Relaxed structures from a DFT study of an ordered monolayer of the alkyne C12H5F17 (Ge-H* + R-C≡CH → Ge-CH=CHR*, R = 1H,1H,2H,2H-perfluorodecyl) on Ge(111), with one H on each top Ge atom

They can include metastable forms, forms that only their symmetry keeps from distorting, and reference structures, such as a clean host or a free molecule. Many lattices were held, and may come from another functional. Learned potentials proposed many of the starting structures, and made any amorphous part.

A slab (24 C, 34 F, 24 Ge and 18 H atoms), relaxed in rev-vdW-DF2 with the first 12 atoms held:
100
Lattice="-7.9998 0 0 0 -6.9281 0 0 0 48" pbc="T T F"
H -6 -3.464 1
H -2 -3.464 1
H -4 0 1
H 0 0 1
Ge -6 -3.464 2.541
Ge -2 -3.464 2.541
Ge -4 0 2.541
Ge 0 0 2.541
Ge -4 -4.619 3.358
Ge 0 -4.619 3.358
Ge -6 -1.155 3.358
Ge -2 -1.155 3.358
Ge -7.998 -4.627 5.827
Ge -4.008 -4.639 5.818
Ge -6.006 -1.156 5.813
Ge -1.993 -1.165 5.815
Ge -4.005 -2.326 6.617
Ge -6.006 -5.792 6.694
Ge -2.001 -5.789 6.66
Ge -7.992 -2.32 6.669
Ge -1.975 -5.812 9.122
Ge -3.954 -2.368 9.058
Ge -7.96 -2.314 9.136
Ge -5.986 -5.8 9.177
Ge -5.955 -3.475 9.94
Ge -1.948 -3.499 9.913
Ge -3.976 -0.083 9.894
Ge -7.987 -0.019 10.008
H -5.96 -3.438 11.502
H -3.985 -0.191 11.459
C -2.24 -3.354 11.84
H -3.459 -5.067 11.91
C -0.295 -0.005 11.947
H -1.35 -0.192 12.201
H -1.851 -2.463 12.347
C -3.094 -4.185 12.452
H -6.386 -6.489 12.769
C -7.45 -6.695 12.962
H -4.801 -4.114 13.684
C -3.704 -4.027 13.808
H -3.562 -1.85 13.815
C -7.887 -6.719 14.403
H -0.966 -0.021 14.442
H -3.411 -4.87 14.458
H -7.951 -4.528 14.545
C -3.375 -2.701 14.493
H -2.318 -2.666 14.804
H -7.362 -0.601 14.938
C -7.618 -5.392 15.145
F -5.577 -2.384 15.327
H -6.542 -5.266 15.351
C -4.247 -2.525 15.714
F -4.164 -0.164 15.828
F -1.739 -5.298 16.22
C -0.372 -5.358 16.465
F -4.18 -3.649 16.501
C -3.873 -1.283 16.58
F -0.26 -3.001 16.658
F -2.523 -1.315 16.792
F -0.146 -6.511 17.178
C -0.003 -4.145 17.378
F -6.659 -4.212 17.619
F -5.942 -1.094 17.71
C -4.601 -1.176 17.962
F -4.422 -5.737 18.145
F -2.086 -3.923 18.512
F -4.347 -2.309 18.673
C -4.17 -6.879 18.845
C -0.749 -4.051 18.758
F -0.511 -1.689 19.005
F -2.829 -0.044 19.079
F -0.533 -5.212 19.44
C -0.296 -2.855 19.677
F -6.96 -2.989 19.925
F -6.25 -6.681 19.985
C -4.912 -6.797 20.229
F -4.702 -4.433 20.454
F -2.377 -2.635 20.83
F -4.681 -1.021 20.918
C -4.47 -5.592 21.132
C -1.04 -2.777 21.063
F -0.858 -0.413 21.342
F -3.131 -5.697 21.386
F -0.828 -3.941 21.738
C -0.578 -1.585 21.981
F -7.23 -1.671 22.179
F -6.553 -5.397 22.289
C -5.211 -5.515 22.511
F -4.973 -3.134 22.795
F -4.972 -6.655 23.219
F -2.61 -1.473 23.24
C -4.789 -4.314 23.421
C -1.257 -1.55 23.393
F -1.126 -6.094 23.73
F -3.495 -4.42 23.791
F -0.947 -2.693 24.071
C -0.827 -0.35 24.303
F -5.561 -4.337 24.533
F -7.504 -0.392 24.569
F -1.503 -0.447 25.471

A slab (24 C, 34 F, 24 Ge and 18 H atoms), relaxed in rev-vdW-DF2 with the first 12 atoms held:
100
Lattice="-7.9998 0 0 0 -6.9281 0 0 0 48" pbc="T T F"
H -6 -3.464 1
H -2 -3.464 1
H -4 0 1
H 0 0 1
Ge -6 -3.464 2.541
Ge -2 -3.464 2.541
Ge -4 0 2.541
Ge 0 0 2.541
Ge -4 -4.619 3.358
Ge 0 -4.619 3.358
Ge -6 -1.155 3.358
Ge -2 -1.155 3.358
Ge -3.99 -4.628 5.819
Ge -0.002 -4.631 5.821
Ge -6.008 -1.153 5.811
Ge -2.001 -1.148 5.82
Ge -4.006 -2.315 6.626
Ge -0.004 -2.324 6.643
Ge -5.994 -5.778 6.665
Ge -1.995 -5.78 6.707
Ge -6.006 -5.8 9.129
Ge -7.983 -2.336 9.095
Ge -3.965 -2.34 9.072
Ge -1.998 -5.802 9.197
Ge -5.967 -3.478 9.901
Ge -4.017 -0.057 9.934
Ge -1.974 -3.471 9.961
Ge -7.984 -0.059 9.965
H -5.962 -3.437 11.467
H -4.046 -0.12 11.497
C -2.206 -3.18 11.889
C -7.774 -0.214 11.91
H -3.415 -4.872 12.242
H -7.495 -5.082 12.292
H -1.81 -2.232 12.275
H -7.755 -1.228 12.335
C -7.5 -6.101 12.708
C -3.008 -3.936 12.652
H -4.607 -3.564 13.983
C -3.501 -3.628 14.036
H -3.052 -1.483 13.996
C -7.108 -6.209 14.151
H -6.008 -6.104 14.221
H -7.351 -0.28 14.55
H -7.533 -4.117 14.582
H -3.304 -4.488 14.701
C -2.95 -2.348 14.673
H -1.883 -2.46 14.923
C -7.751 -5.111 15.008
H -0.846 -5.231 15.051
F -5.007 -1.618 15.599
C -3.726 -2.03 15.939
F -3.136 -6.664 16.139
C -7.212 -5.149 16.425
F -5.832 -5.088 16.408
F -3.858 -3.162 16.711
F -7.389 -2.804 16.672
C -3.089 -0.923 16.838
F -7.562 -6.338 17.028
F -1.773 -1.246 17.024
F -1.105 -4.062 17.325
C -7.735 -3.972 17.306
F -5.09 -0.481 18.039
C -3.765 -0.73 18.244
F -3.379 -5.316 18.492
F -5.85 -3.808 18.746
C -7.21 -3.923 18.782
F -3.632 -1.896 18.939
F -7.466 -1.566 19.032
C -3.166 -6.504 19.126
F -1.822 -6.713 19.243
F -7.544 -5.101 19.382
F -1.133 -2.865 19.722
C -7.774 -2.74 19.65
F -5.135 -6.267 20.451
C -3.784 -6.422 20.573
F -3.539 -4.062 20.858
C -7.207 -2.699 21.117
F -5.857 -2.499 21.056
F -3.528 -0.663 21.226
F -7.673 -0.369 21.39
F -1.868 -5.363 21.53
C -3.227 -5.247 21.457
F -7.455 -3.901 21.71
C -7.818 -1.57 22.02
F -1.15 -1.819 22.193
F -5.147 -5.152 22.886
C -3.784 -5.217 22.923
F -3.666 -2.833 23.265
F -5.876 -0.995 23.283
C -7.15 -1.454 23.434
F -3.406 -6.356 23.572
C -3.295 -4.015 23.799
F -0.013 -6.18 23.871
F -1.953 -4.034 23.944
F -7.11 -2.68 24.032
C -7.877 -0.479 24.421
F -1.096 -0.948 24.764
F -3.863 -4.131 25.022
F -7.127 -0.372 25.541

A slab (24 C, 34 F, 24 Ge and 18 H atoms), relaxed in rev-vdW-DF2 with the first 12 atoms held:
100
Lattice="-7.9998 0 0 0 -6.9281 0 0 0 48" pbc="T T F"
H -6 -3.464 1
H -2 -3.464 1
H -4 0 1
H 0 0 1
Ge -6 -3.464 2.541
Ge -2 -3.464 2.541
Ge -4 0 2.541
Ge 0 0 2.541
Ge -4 -4.619 3.358
Ge 0 -4.619 3.358
Ge -6 -1.155 3.358
Ge -2 -1.155 3.358
Ge -3.999 -4.617 5.822
Ge -0.012 -4.626 5.813
Ge -5.987 -1.159 5.812
Ge -2.004 -1.154 5.82
Ge -6.004 -5.779 6.638
Ge -7.994 -2.315 6.627
Ge -2.007 -5.782 6.68
Ge -3.995 -2.317 6.685
Ge -5.984 -5.795 9.088
Ge -0.018 -2.326 9.072
Ge -1.991 -5.784 9.152
Ge -4.016 -2.321 9.162
Ge -6.039 -3.499 9.908
Ge -7.971 -0.035 9.909
Ge -1.999 -3.47 9.953
Ge -3.999 -0.01 9.967
H -6.091 -3.559 11.47
H -7.924 -0.11 11.469
C -4.282 -6.906 11.909
C -1.607 -3.466 11.874
H -1.772 -5.557 12.108
H -4.373 -2.073 12.141
H -1.283 -2.513 12.319
H -4.436 -5.921 12.375
C -1.446 -4.608 12.557
C -4.517 -1.093 12.617
H -7.864 -5.394 13.704
C -0.755 -4.759 13.877
H -6.184 -1.275 13.905
C -5.088 -1.144 14.005
H -0.382 -3.789 14.239
H -4.554 -3.248 14.246
H -2.475 -5.984 14.481
H -4.94 -0.187 14.534
C -4.539 -2.315 14.836
C -1.65 -5.42 14.945
H -3.5 -2.127 15.147
F -0.689 -0.666 15.116
H -2.101 -4.653 15.592
F -6.68 -2.89 15.69
C -0.884 -6.404 15.812
F -7.633 -5.927 16.128
C -5.395 -2.532 16.07
F -4.899 -4.833 16.331
F -5.499 -1.363 16.787
F -2.915 -0.168 16.79
C -4.865 -3.647 17.024
C -1.637 -6.718 17.138
F -3.554 -3.359 17.303
F -1.125 -2.091 17.415
F -1.705 -5.546 17.838
F -6.96 -3.969 18.121
C -1.037 -0.893 18.069
F -7.724 -0.607 18.291
C -5.63 -3.807 18.386
F -5.369 -6.169 18.596
F -5.455 -2.655 19.094
C -5.151 -5.01 19.278
F -3.098 -1.114 19.264
F -3.812 -4.869 19.499
C -1.752 -1.005 19.468
F -1.531 -3.374 19.674
F -1.501 -6.785 20.159
C -1.274 -2.216 20.345
F -7.21 -5.221 20.467
F -7.926 -2.096 20.527
C -5.866 -5.102 20.677
F -5.648 -0.542 20.898
F -5.622 -3.951 21.364
C -5.399 -6.309 21.568
F -3.309 -2.46 21.565
F -4.053 -6.201 21.782
C -1.964 -2.309 21.756
F -1.704 -4.674 21.997
F -1.743 -1.152 22.443
C -1.46 -3.498 22.641
F -7.44 -6.591 22.778
F -0.116 -3.368 22.843
C -6.102 -6.399 22.966
F -5.736 -1.832 23.28
F -5.913 -5.238 23.656
C -5.592 -0.633 23.882
F -3.458 -3.751 23.963
C -2.119 -3.604 24.056
F -4.292 -0.459 24.211
F -1.607 -4.693 24.675
F -1.846 -2.513 24.804
F -6.327 -0.63 25.018

A slab (24 C, 34 F, 30 Ge and 20 H atoms), relaxed in rev-vdW-DF2 with the first 15 atoms held:
108
Lattice="-9.9998 -3.464 0 0 -6.9281 0 0 0 48" pbc="T T F"
H -8 -6.928 1
H -4 -6.928 1
H -6 -3.464 1
H -2 -3.464 1
H 0 0 1
Ge -8 -6.928 2.541
Ge -4 -6.928 2.541
Ge -6 -3.464 2.541
Ge -2 -3.464 2.541
Ge 0 0 2.541
Ge -6 -8.083 3.358
Ge -8 -4.619 3.358
Ge -4 -4.619 3.358
Ge 0 -4.619 3.358
Ge -2 -1.155 3.358
Ge -9.994 -8.082 5.817
Ge -5.999 -8.078 5.815
Ge -7.995 -4.616 5.821
Ge -3.999 -4.618 5.813
Ge -1.992 -1.15 5.815
Ge -3.996 -2.309 6.636
Ge -7.996 -9.237 6.666
Ge -9.997 -5.779 6.658
Ge -5.997 -5.775 6.662
Ge -1.999 -5.771 6.655
Ge -7.984 -9.229 9.132
Ge -9.998 -5.782 9.119
Ge -5.993 -5.756 9.125
Ge -2.002 -5.763 9.115
Ge -3.984 -2.312 9.086
Ge -7.993 -6.916 9.936
Ge -4 -6.941 9.904
Ge -2.003 -3.462 9.946
Ge -5.975 -3.448 9.943
Ge -0.002 -0.009 9.888
H -4.008 -6.979 11.465
H -8.004 -6.905 11.498
H -0.039 -0.045 11.451
C -6.018 -3.489 11.897
C -2.185 -3.485 11.896
H -7.905 -9.488 12.059
H -1.702 -5.525 12.139
H -5.174 -3.961 12.418
H -2.525 -2.559 12.383
C -2.035 -4.598 12.628
C -7.067 -3.03 12.593
H -4.242 -5.736 13.679
H -9.253 -4.035 13.686
H -2.905 -6.842 14.069
H -7.992 -5.228 14.075
C -2.336 -4.728 14.091
C -7.274 -3.167 14.071
C -3.353 -5.867 14.318
C -8.372 -4.224 14.323
H -7.596 -9.128 14.498
H -2.729 -3.777 14.486
H -6.344 -3.466 14.579
H -1.416 -4.964 14.656
F -5.921 -6.903 15.324
F -0.959 -1.707 15.367
F -4.19 -8.247 15.689
F -9.249 -6.546 15.728
C -3.814 -5.901 15.759
C -8.829 -4.209 15.765
F -9.464 -9.939 16.045
C -4.789 -7.078 16.088
C -9.821 -5.362 16.121
F -4.47 -4.721 16.067
F -2.726 -5.998 16.598
F -7.742 -4.304 16.606
F -7.325 -8.218 17.21
F -2.359 -2.995 17.262
C -5.199 -7.205 17.598
F -0.629 -4.356 17.595
F -5.584 -2.627 17.569
C -0.222 -2.01 17.634
C -6.18 -8.385 17.936
F -5.79 -6.034 17.971
C -1.209 -3.182 17.978
F -0.8 -0.832 18.004
F -4.059 -7.388 18.327
F -9.08 -5.663 18.36
F -8.673 -9.533 19.129
F -3.7 -4.319 19.149
C -6.562 -8.467 19.462
F -1.946 -5.642 19.512
F -6.906 -3.902 19.512
C -1.579 -3.283 19.505
F -7.178 -7.302 19.812
C -7.514 -2.727 19.843
C -2.546 -4.467 19.864
F -2.174 -2.116 19.884
F -5.413 -8.605 20.186
F -0.426 -3.452 20.217
F -5.032 -5.684 21.068
F -0.022 -0.409 21.121
C -2.926 -4.561 21.383
C -7.885 -2.785 21.366
F -3.273 -6.943 21.478
F -8.278 -5.158 21.507
F -8.506 -8.553 21.727
C -3.865 -5.76 21.746
C -8.839 -3.958 21.769
F -3.566 -3.418 21.762
F -1.79 -4.704 22.126
F -6.744 -2.925 22.103
F -4.135 -5.705 23.07
F -9.072 -3.871 23.099

A slab (24 C, 34 F, 30 Ge and 20 H atoms), relaxed in rev-vdW-DF2 with the first 15 atoms held:
108
Lattice="-9.9998 -3.464 0 0 -6.9281 0 0 0 48" pbc="T T F"
H -8 -6.928 1
H -4 -6.928 1
H -6 -3.464 1
H -2 -3.464 1
H 0 0 1
Ge -8 -6.928 2.541
Ge -4 -6.928 2.541
Ge -6 -3.464 2.541
Ge -2 -3.464 2.541
Ge 0 0 2.541
Ge -6 -8.083 3.358
Ge -8 -4.619 3.358
Ge -4 -4.619 3.358
Ge 0 -4.619 3.358
Ge -2 -1.155 3.358
Ge -9.997 -8.071 5.812
Ge -5.997 -8.077 5.814
Ge -7.998 -4.617 5.822
Ge -3.998 -4.613 5.817
Ge -1.995 -1.164 5.817
Ge -8.002 -9.232 6.641
Ge -1.992 -5.783 6.624
Ge -9.994 -5.774 6.684
Ge -5.994 -5.774 6.662
Ge -4.003 -2.308 6.664
Ge -7.96 -9.237 9.092
Ge -5.969 -5.763 9.124
Ge -1.964 -5.757 9.069
Ge -3.962 -2.299 9.129
Ge -9.96 -5.761 9.161
Ge -9.971 -10.364 9.92
Ge -7.956 -6.941 9.938
Ge -3.951 -6.91 9.906
Ge -5.962 -3.458 9.933
Ge -1.965 -3.471 9.926
H -9.991 -10.336 11.484
H -7.95 -6.953 11.502
H -3.926 -6.884 11.471
C -2.199 -3.746 11.838
C -6.307 -3.438 11.856
H -3.023 -4.442 12.046
H -7.026 -4.207 12.169
H -5.215 -8.641 12.408
C -5.93 -2.485 12.723
H -0.678 -2.529 12.669
C -1.503 -3.23 12.86
H -8.377 -3.274 13.788
H -3.751 -4.375 14.021
C -6.441 -2.333 14.13
H -6.833 -8.232 14.249
H -2.457 -5.59 14.172
C -1.756 -3.528 14.312
H -7.122 -4.374 14.406
C -2.811 -4.615 14.545
C -7.523 -3.352 14.483
H -0.805 -3.822 14.793
H -2.059 -2.593 14.819
H -5.599 -2.406 14.845
F -0.192 -0.671 15.517
F -5.275 -5.696 15.604
F -3.566 -7.077 15.917
F -8.501 -5.507 15.949
C -8.056 -3.172 15.886
F -8.711 -8.886 16.01
C -3.14 -4.743 16.015
C -4.132 -5.903 16.345
C -9.063 -4.301 16.289
F -3.713 -3.566 16.463
F -1.992 -4.951 16.751
F -7.019 -3.166 16.795
F -6.635 -7.081 17.457
F -1.645 -1.812 17.463
F -4.883 -8.398 17.837
F -9.954 -6.686 17.789
C -9.47 -4.356 17.801
C -4.529 -6.04 17.858
F -0.013 -6.614 18.137
C -5.494 -7.232 18.195
F -5.135 -4.88 18.238
C -0.493 -2.028 18.168
F -8.336 -4.562 18.532
F -3.382 -6.208 18.58
F -8.001 -8.351 19.339
F -2.974 -3.162 19.374
C -5.882 -7.323 19.718
F -1.208 -4.464 19.749
C -0.858 -2.101 19.697
F -6.263 -2.751 19.752
F -1.462 -0.929 20.044
C -6.86 -8.496 20.076
F -6.475 -6.152 20.089
C -1.813 -3.287 20.083
F -4.734 -7.492 20.438
F -9.706 -5.708 20.416
F -9.347 -9.719 21.242
F -4.325 -4.418 21.372
C -7.269 -8.557 21.59
C -2.177 -3.354 21.608
F -2.588 -5.727 21.705
F -7.59 -4.008 21.771
F -7.927 -7.411 21.927
C -8.207 -9.752 21.967
C -3.134 -4.528 22.002
F -2.791 -2.194 21.98
F -1.034 -3.506 22.339
F -6.147 -8.668 22.36
F -8.53 -9.642 23.276
F -3.345 -4.469 23.337

A slab (24 C, 34 F, 30 Ge and 20 H atoms), relaxed in rev-vdW-DF2 with the first 15 atoms held:
108
Lattice="-9.9998 -3.464 0 0 -6.9281 0 0 0 48" pbc="T T F"
H -8 -6.928 1
H -4 -6.928 1
H -6 -3.464 1
H -2 -3.464 1
H 0 0 1
Ge -8 -6.928 2.541
Ge -4 -6.928 2.541
Ge -6 -3.464 2.541
Ge -2 -3.464 2.541
Ge 0 0 2.541
Ge -6 -8.083 3.358
Ge -8 -4.619 3.358
Ge -4 -4.619 3.358
Ge 0 -4.619 3.358
Ge -2 -1.155 3.358
Ge -9.997 -8.08 5.821
Ge -6.003 -8.082 5.815
Ge -7.998 -4.608 5.821
Ge -3.992 -4.614 5.812
Ge -1.993 -1.146 5.808
Ge -5.995 -5.773 6.64
Ge -3.993 -2.303 6.633
Ge -8.001 -9.234 6.685
Ge -1.999 -5.775 6.662
Ge 0 -2.307 6.651
Ge -6.001 -5.773 9.093
Ge -2.02 -5.771 9.126
Ge -4.029 -2.311 9.082
Ge -0.04 -2.307 9.108
Ge -8.023 -9.23 9.164
Ge -8.016 -6.891 9.901
Ge -4.019 -6.944 9.923
Ge -6.013 -3.483 9.92
Ge -2.049 -3.461 9.931
Ge -0.031 -0.013 9.946
H -4.027 -6.945 11.486
H -7.981 -6.804 11.463
H -0.041 -0.051 11.506
H -0.067 -4.355 11.905
C -1.977 -3.481 11.891
C -5.735 -3.446 11.854
H -6.711 -8.528 12.197
H -5.125 -4.251 12.287
H -2.829 -3.072 12.448
C -0.892 -3.961 12.514
C -6.099 -2.409 12.62
C -0.59 -3.97 13.987
C -5.684 -2.212 14.047
H -5.143 -8.178 14.125
H -9.997 -8.333 14.226
H -9.921 -6.576 14.195
F -3.587 -5.298 14.222
F -8.572 -3.654 14.298
H -4.987 -3.007 14.357
H -7.597 -8.318 14.733
H -2.489 -3.093 14.659
F -1.737 -6.281 14.939
C -6.849 -9.066 15.044
C -1.772 -3.875 14.953
C -2.545 -5.18 15.129
F -6.705 -4.531 15.107
C -7.57 -3.465 15.236
H -1.388 -3.587 15.942
H -6.464 -8.745 16.021
F -5.166 -6.493 16.206
F -0.231 -1.286 16.291
F -3.318 -7.66 16.585
F -8.387 -5.938 16.617
C -3.15 -5.274 16.566
F -3.925 -4.155 16.749
C -8.21 -3.549 16.656
F -9.006 -9.369 16.812
C -4.009 -6.531 16.931
C -9.065 -4.813 17.002
F -2.1 -5.228 17.45
F -7.183 -3.478 17.563
F -6.566 -7.509 18.209
F -1.603 -2.356 18.26
F -9.907 -7.253 18.422
F -4.873 -2.017 18.367
C -4.369 -6.621 18.465
C -9.401 -4.939 18.538
C -5.378 -7.765 18.834
F -4.917 -5.431 18.848
C -0.419 -2.613 18.892
F -9.915 -3.748 18.963
F -3.217 -6.833 19.163
F -8.24 -5.193 19.208
F -7.839 -8.879 20.074
F -2.87 -3.772 20.108
F -6.115 -3.332 20.347
C -5.663 -7.915 20.375
F -1.122 -5.124 20.377
C -0.72 -2.769 20.428
C -6.66 -9.071 20.735
F -6.183 -6.738 20.834
C -1.691 -3.949 20.774
F -1.279 -1.605 20.874
F -4.489 -8.163 21.025
F -9.549 -6.447 21.097
C -7.007 -9.204 22.255
C -2.04 -4.103 22.291
F -2.886 -5.152 22.421
F -7.856 -3.321 22.399
F -7.612 -8.09 22.719
F -2.649 -2.997 22.77
F -0.931 -4.349 23.021
F -5.898 -2.515 22.988

A slab (12 C, 17 F, 18 Ge and 11 H atoms), relaxed in rev-vdW-DF2 with the first 9 atoms held:
58
Lattice="-5.9999 3.464 0 -5.9999 -3.464 0 0 0 48" pbc="T T F"
H -8 0 1
H -4 0 1
H 0 0 1
Ge -8 0 2.541
Ge -4 0 2.541
Ge 0 0 2.541
Ge -6 -1.155 3.358
Ge -2 -1.155 3.358
Ge -4 2.309 3.358
Ge -9.997 -1.154 5.814
Ge -6.004 -1.156 5.813
Ge -1.999 -1.153 5.815
Ge -4.002 -2.307 6.648
Ge -5.997 1.154 6.647
Ge -2.002 1.153 6.667
Ge -6.008 1.145 9.101
Ge -2.004 1.145 9.134
Ge -10.002 1.152 9.102
Ge -8.009 -0.001 9.923
Ge -4.015 -0.01 9.926
Ge -5.99 3.447 9.913
H -4.029 -0.028 11.488
H -5.96 3.421 11.474
C -7.982 0.055 11.874
H -7.745 -2.02 12.12
H -8.06 1.047 12.336
C -7.829 -1.046 12.62
F -6.191 1.55 13.964
C -7.768 -1.156 14.115
H -8.583 -1.834 14.435
H -6.842 -1.688 14.396
H -8.649 0.814 14.503
C -7.896 0.133 14.932
C -6.606 0.913 15.119
F -11.164 0.135 15.496
F -5.572 0.075 15.497
F -1.77 -0.614 15.834
H -8.243 -0.131 15.942
C -6.768 1.998 16.233
C -5.521 2.87 16.599
F -4.484 2.045 16.929
F -4.011 -1.574 17.19
F -6.728 -2.164 17.397
F -7.172 1.349 17.371
C -5.771 -3.056 17.795
C -4.504 -2.259 18.262
F -9.565 0.31 18.693
F -3.079 0.316 18.787
F -6.229 3.176 18.874
F -5.742 -0.361 19.041
C -4.773 -1.239 19.431
C -3.516 -0.408 19.858
F -2.53 -1.261 20.26
F -5.215 -1.93 20.523
F -4.702 1.511 20.707
C -3.749 0.608 21.026
F -2.587 1.268 21.242
F -4.106 -0.026 22.162

A slab (12 C, 17 F, 18 Ge and 11 H atoms), relaxed in rev-vdW-DF2 with the first 9 atoms held:
58
Lattice="-5.9999 3.464 0 -5.9999 -3.464 0 0 0 48" pbc="T T F"
H -8 0 1
H -4 0 1
H 0 0 1
Ge -8 0 2.541
Ge -4 0 2.541
Ge 0 0 2.541
Ge -6 -1.155 3.358
Ge -2 -1.155 3.358
Ge -4 2.309 3.358
Ge -9.992 -1.152 5.814
Ge -5.997 -1.16 5.816
Ge -2.001 -1.156 5.813
Ge -5.995 1.156 6.632
Ge -9.997 1.155 6.668
Ge -1.999 1.15 6.66
Ge -4.013 -2.315 9.135
Ge -6.025 1.138 9.079
Ge -2.01 1.142 9.12
Ge -8.015 -0.017 9.928
Ge -4.026 0.009 9.913
Ge -6.014 3.439 9.913
H -4.055 0.055 11.474
H -5.998 3.44 11.474
C -7.796 0.108 11.861
H -6.878 -0.34 12.272
H -9.487 1.316 12.275
C -8.571 0.849 12.665
H -1.171 -0.505 13.318
C -8.207 1.187 14.079
C -1.807 -0.786 14.174
H -2.692 -0.13 14.168
H -7.358 0.561 14.394
F -5.864 -2.098 14.586
H -9.043 0.989 14.77
C -1.011 -0.537 15.434
F -5.83 2.2 15.395
C -6.619 -2.508 15.665
F -7.772 -1.77 15.675
F -4.644 -0.294 16.223
F -1.718 -0.966 16.537
F -10.634 0.537 16.907
C -5.807 -2.225 16.979
C -5.45 -0.72 17.244
F -6.601 0.009 17.237
F -3.527 1.456 17.867
F -6.537 -2.678 18.036
C -4.718 -0.474 18.618
F -3.587 -1.234 18.65
C -4.32 1.019 18.888
F -5.461 1.77 18.92
F -8.424 -0.199 19.543
F -5.551 -0.87 19.625
F -2.374 0.554 20.207
C -3.547 1.25 20.233
C -9.188 -0.719 20.528
F -10.303 0.031 20.666
F -4.305 0.805 21.277
F -8.49 -0.669 21.686

A slab (12 C, 17 F, 18 Ge and 11 H atoms), relaxed in rev-vdW-DF2 with the first 9 atoms held:
58
Lattice="-5.9999 3.464 0 -5.9999 -3.464 0 0 0 48" pbc="T T F"
H -8 0 1
H -4 0 1
H 0 0 1
Ge -8 0 2.541
Ge -4 0 2.541
Ge 0 0 2.541
Ge -6 -1.155 3.358
Ge -2 -1.155 3.358
Ge -4 2.309 3.358
Ge -1.999 -1.152 5.812
Ge -6.01 -1.148 5.812
Ge -4.006 2.308 5.817
Ge -4.006 -2.301 6.628
Ge -6.005 1.155 6.671
Ge -2.004 1.154 6.656
Ge -9.97 1.149 9.073
Ge -1.983 1.145 9.115
Ge -5.984 1.154 9.139
Ge -11.963 0.012 9.908
Ge -7.987 -0.016 9.923
Ge -3.983 -0.016 9.92
H -5.934 -3.417 11.464
H -3.996 -0.016 11.482
C -8.283 0.009 11.857
H -7.814 2.051 12.167
H -8.692 -0.909 12.305
C -8.209 1.122 12.601
H -3.574 -1.555 14.035
F -0.55 -0.001 13.983
C -8.719 1.211 14.009
H -9.11 0.226 14.315
F -2.485 0.448 14.971
H -6.749 1.09 14.953
C -1.35 -0.338 15.06
C -7.693 1.648 15.068
F -5.528 -1.424 15.516
H -8.095 1.412 16.064
C -0.587 0.063 16.364
F -5.418 2.806 16.378
C -6.238 -1.892 16.589
F -7.405 -1.19 16.674
F -4.334 0.374 17.193
F -1.356 -0.332 17.429
F -4.181 -2.278 17.731
C -5.381 -1.638 17.89
C -5.081 -0.134 18.215
F -6.261 0.548 18.291
F -9.042 -1.485 18.844
F -6.037 -2.172 18.959
F -3.197 -0.705 19.589
C -4.313 0.082 19.575
C -3.876 1.563 19.839
F -4.989 2.353 19.846
F -5.134 -0.297 20.599
C -3.127 1.805 21.193
F -8.792 -0.349 21.259
F -1.998 1.068 21.265
F -3.917 1.508 22.246
